First-principles data

| Crystal | Case | Theory | Mean bond length from Fe to the ligand's alcohol O [Å] | Average Fe–O(carboxyl) bond length [Å] | Average Fe–OH₂ bond length [Å] | Number of solute–H···OH₂ hydrogen bonds to the outer waters | Number of hydrogen bonds accepted from outer-sphere water molecules |
|---|---|---|---|---|---|---|---|
| [Fe(C₄H₄O₅)(H₂O)₄]⁺ in aqueous solution | octahedral, sextet, ligand bound by 1 alcohol O and 1 carboxyl O, protonated at carboxyl O; ligand, in any protonation state: L-malate | B3LYP-D4/C-PCM with 12 explicit outer waters | 1.896 | 2.033 | 2.089 | 8 | 4 |